Formula	Symmetry	Functional	Elastic stiffness constant C11 [GPa]	Elastic stiffness constant C12 [GPa]	Elastic stiffness constant C13 [GPa]	Elastic stiffness constant C22 [GPa]	Elastic stiffness constant C23 [GPa]	Elastic stiffness constant C33 [GPa]
V12PdSi3	Pmmm, #47	r²SCAN	328	126	133	359	119	347